First-principles data

* polar orthorhombic (Pca21) Hf0.25Zr0.75O2 with Ti on 6.25% of the cation sites, stress-free, one quasi-random Zr23Hf7Ti2O64 cell, single domain, axis 1 the long one and 3 along the polarization as counted from fluorite: r2SCAN (remark: not checked against measurements) piezoelectric modulus e33 -1.95 C/m2, piezoelectric modulus e31 -3.18 C/m2, piezoelectric modulus e32 -2.41 C/m2, piezoelectric modulus e15 -0.55 C/m2, piezoelectric modulus e24 0.63 C/m2